Computed values

At the PBE+D3(BJ) level, PbSnBr6 in R3 shows a theoretical minimum direct band gap of 1.673 eV.

At the HSE06 level, substitutional aluminum on the zinc site (site 3 of 3) in Zn3Cd2MgO6 in P3m1, #156 (16.7% Al doping) shows a theoretical E_LUMO − E_HOMO of 0.000 eV.

At the r2SCAN level, Nb3As3I2Br in Cm, #8 (remark: doubtful: it includes the strain energy of another functional's geometry) shows a ΔH_f of -0.41 eV atom⁻¹.

At the PBE level, GaCuCoAs in Pmn2_1, #31 shows a mean density of states in a window of roughly ±0.2 eV centred on E_F of 0.403 states/eV per atom.

According to PBE, the (001) surface plane of karrooite (magnesium dititanate) (5.1-Å-thick slab) has an ionisation energy of 6.03 eV.

According to PET-OMAD-S (machine-learned potential), a (110)-oriented PbInPtNa surface in F-43m, #216 (9.7-Å-thick slab) has a surface energy of 0.28 J/m^2.

According to PET-OMat-S (machine-learned potential), Sr2CaAsBr3 in P4/mmm has an average volume per atom of 34.0 A^3/atom.

At the PBEsol level, Pb substituting for In in Y3In2N5 in R-3m (1 in 6) (remark: doubtful: it includes the strain energy of another functional's geometry) shows an energy of substitution of 2.14 eV.

At the PBEsol level, a film, in (100) orientation, of SnCu2Ag (around 9 Å in thickness, indices relative to the ordered structure's axes) shows a vacuum work function of 4.59 eV.

According to PBE, a neutral lead-site vacancy (next to 4 S and 2 Se) in ordered PbS0.8Se0.2 in C2/m, #12 (30-site supercell) has an average outward breathing displacement of the defect's nearest neighbours of 0.137 Å and a maximum atomic displacement in the host lattice of 0.199 Å.

According to PBE0@PBE, a nanosheet of ordered Hf0.5Zr0.5PtSe4 has a theoretical VBM–CBM gap of 2.17 eV.

At the PBEsol level, a film, in (110) orientation, of gallium arsenide (GaAs) (roughly 8 Å in thickness, outermost As sites occupied by Sb) shows an ionisation energy of 4.41 eV.